DFT results

At the LAK ΔSCF on r²SCAN geometries level, an O atom (bonded to 3 Al at 1.74 to 1.90 Å; 3.6 Å into the amorphous Al2O3 from the electrode's outer plane) in a stack of amorphous Al2O3 between TaN(001) electrodes (remark: atoms' shifts narrowly missed their lab check; one small model of the interface; the stack has a lower, rebuilt form; the shift's zero is unsure by a few tenths of an eV) shows a core-level shift (CLS) of O 1s from its mean binding energy in amorphous Al$_2$O$_3$ between 3 and 5.5 Å from the metal of -0.43 eV. At the RPBE on r²SCAN geometries level, Ru migration by the vacancy mechanism in RhSi [Pnma] (on Rh's site, paired with a vacancy of Rh, axes b < a < c) (remark: not checked against measurements; activation energies built on it missed their lab check) shows a migration barrier E$_m$ (∥ [010]) of 2.63 eV, an upper-bound migration barrier for diffusion in the (001) plane of 2.76 eV, an upper bound on the barrier to 3D long-range migration, E$_m$ of 3.40 eV and a peak energy of the highest impurity–vacancy exchange step, measured from the most strongly bound impurity–vacancy pair of 2.63 eV.